Computed values

According to PBEsol, the (112̄0) face of copper indium oxide (P3m1, trigonal) (thickness t = 3.4 Å) has an electron affinity of 4.28 eV.
According to PBE, the (112̄0) face of CdHgSeTe (R3m, rhombohedral) (thickness t = 4.6 Å) has an electron affinity of 3.84 eV.
At the r2SCAN level, the (010) face of CdZnF₄ (Cmmm, orthorhombic) (thickness t = 14.0 Å) shows an electron affinity of 5.09 eV.
According to PBE, the (112̄0) face of rhombohedral germanium telluride (thickness t = 22.9 Å) has an electron affinity of 4.19 eV. When GeTe (R3m) is measured, the electron affinity is 4.2 eV (2e+20 carriers per cm³, from Al-Al2O3-GeTe junction, tunnelling).
At the LDA level, the (001) face of CdAs (Pbca, orthorhombic) (thickness t = 4.1 Å) shows an electron affinity of 3.57 eV.
At the r2SCAN level, a nanosheet of SnGeSSe₃ (remark: doubtful) shows an electron affinity of 5.53 eV.
According to r2SCAN, a nanosheet of W₃Se₅S (remark: doubtful) has an electron affinity of 3.82 eV.
According to optB88-vdW, the (001) face of hydrophilite (calcium chloride) (thickness t = 4.1 Å) has an electron affinity of 2.19 eV.
At the LDA level, a sheet of HfSSe (P3m1) (1 layer) shows an electron affinity of 5.26 eV.
At the HSE06@PBE level, the (001) surface of BiPO4 (Cmcm) (7.2 Å film) shows an electron affinity of 2.64 eV.
According to SCAN, the (110) surface of SnGeSe2 (Cmc21) (12.5 Å film) has an electron affinity of 3.66 eV.
According to HSE06, a nanosheet of rhombohedral boron nitride (layer count 3) (remark: doubtful) has an electron affinity of 1.08 eV. In experiments on BN (cubic, F-43m), the electron affinity is -0.3 eV.
At the r2SCAN level, a nanosheet of 3R-molybdenum disulfide (R3m, rhombohedral) (layer count 3) (remark: doubtful) shows an electron affinity of 4.22 eV. In the lab, MoS2 (P63/mmc) shows an electron affinity of 4 eV.
At the HSE06@PBE level, a nanosheet of Hf₄S₅Se₃ (Cm, monoclinic) (layer count 2) shows an electron affinity of 4.72 eV.
According to r2SCAN, the (001) face of cesium triiodide (Pnma, orthorhombic) (thickness t = 5.0 Å) has an electron affinity of 3.93 eV.
According to PBEsol, the (001) surface of LiGaO2 (P41212) (6.4 Å film) has an electron affinity of 3.75 eV.
At the HSE06@PBE level, the (010) surface of In2AlAs3 (Imm2) (18.9 Å film) shows an electron affinity of 3.88 eV.
At the PBEsol level, the (100) face of SnSiO₄ (Pmn2₁, orthorhombic) (thickness t = 5.9 Å) shows an electron affinity of 6.15 eV.
According to PBE+D3(BJ), a nanosheet of antimony trisulfide (Pnma, orthorhombic) (number of layers: 1) has an electron affinity of 4.20 eV.
According to PBEsol, the V_S⁰ defect in a sheet of tungsten disulfide (calculated in a cell of 36 atoms) has an electron affinity of 4.37 eV.
At the LDA level, the (112̄0) face of Pb₂SSe (R3̄m, rhombohedral) (thickness t = 8.6 Å) shows an electron affinity of 3.78 eV.
According to HSE06, the (111) face of cuprous oxide (Pn3̄m, cubic) (thickness t = 9.7 Å) has an electron affinity of 3.75 eV. Experimentally, Cu2O (cuprite, Pn-3m) has an electron affinity of 3.3 eV (approximate).
According to HSE06@PBE, the (010) face of Mg₂Be₄P₃N (Cm, monoclinic) (thickness t = 7.0 Å) has an electron affinity of 3.11 eV.
According to PBE, a nanosheet of MoSeTe (P6₃mc, hexagonal) (number of layers: 1) (remark: doubtful) has an electron affinity of 4.19 eV.